PET-OMat-S (machine-learned potential) gives MnFe₂Pt₂Pd₅ [#99] (remark: without LO-TO splitting) a highest-frequency Γ mode without LO–TO splitting of 245 1/cm.
r²SCAN gives KVS2O8 [C2/m] a maximum local spin moment of 1.859 μB.